We ran PBEsol on RbKZrF6 (space group P312) and found that its compression modulus is 17 GPa.
We ran PBEsol on calcium aluminum bismuth oxide (Ca2AlBiO6) (space group #87) and found that its average electron effective mass is 0.37 m0.
We ran PBEsol on Ca2ZnHgAs2 (space group Cm) and found that its volume is 23.5 A^3/atom.
We ran PBEsol+SOC on intermetallic MnCu8 (space group #139) (remark: not the ground state) and found that its density of states within about 0.2 eV of the Fermi energy is 0.447 states/eV per atom, its largest single-site spin moment (m_max) is 3.589 Bohr magnetons and its magnitude of the largest atomic orbital magnetic moment is 0.006 Bohr magnetons.
When PtPbSbO6 (space group P312) is calculated with r²SCAN, the lowest ω_opt(Γ) (< 0 if imaginary) is 92.43 cm⁻¹.
When LuBrI2 (space group #11) (+0.75% (010) biaxial strain) is calculated with HSE06+D3(BJ) (remark: without LO-TO splitting), the highest-frequency Γ mode without LO–TO splitting is 167 cm⁻¹.
We ran r²SCAN on Hg2GeSiAs4 (space group I-4) (+2% uniaxial strain along [001]) and found that its lattice constant a is 5.900 Å, its c-axis length is 11.44 Å, its D_calc is 6.686 g/cm^3, its average nearest-neighbor distance is 2.458 Å, its shortest Ge nearest-neighbour distance is 2.462 Å and its d_max from Ge to its first coordination shell is 2.462 Å.
When SrLi2SiS4 (space group #121) is calculated with r²SCAN, the volume is 20.5 A^3/atom.
We ran rev-vdW-DF2+U on YSbV2O8 (space group #119) and found that its calculated VBM–CBM gap is 2.33 eV.
We ran PBEsol on gold indium bismuth antimonide (Au2In2BiSb) (space group #115) (+2% (001) biaxial strain) and found that its lowest ω_opt(Γ) (< 0 if imaginary) is 41.17 cm⁻¹.
When intermetallic TiV2Ru (space group #216) (external pressure of 6 GPa) is calculated with r²SCAN, the lowest ω_opt(Γ) (< 0 if imaginary) is 230.5 cm⁻¹.
We ran PBEsol on GaInBP3 (space group #156) (-3% uniaxial deformation along [0001]) and found that its volume is 18.5 A^3/atom.
When AlGeSb (space group #166) (at the lattice parameters of GaGeSb) is calculated with r²SCAN, the calculated VBM–CBM gap is 0.00 eV.
We ran HSE06 on hexagonal CoMnGe (space group #194) (+2.4% (10-10) biaxial strain) and found that its volume is 13.8 A^3/atom.
When PbSnSSe (space group R-3m) is calculated with HSE06, the heat of formation is -0.47 eV per atom.
We ran r²SCAN on lanthanum cobalt nickel arsenide (LaCoNiAs2) (space group #22) (remark: doubtful: it relaxed to a cell whose proportions differ from the given one's by over 8%) and found that its volume is 17.7 A^3/atom.